{"formula": "C14H10Au2CuN6", "sg": "P21/c", "xc": "r2SCAN+rVV10", "saturation magnetic polarisation Js [T]": 0.029}
{"formula": "Mn3Ni7Ge2", "sg": "#139", "xc": "DFT (r2SCAN)", "saturation magnetic polarisation Js [T]": 1.27, "spin polarization at the Fermi level [%]": -14}
{"formula": "MnCrTi(PO4)3", "sg": "#161", "xc": "r2SCAN+U", "saturation magnetic polarisation Js [T]": 0.11}
{"formula": "Li4AgU3S8", "sg": "#166", "xc": "DFT (r2SCAN)", "saturation magnetic polarisation Js [T]": 0.25, "spin polarization at the Fermi level [%]": 100}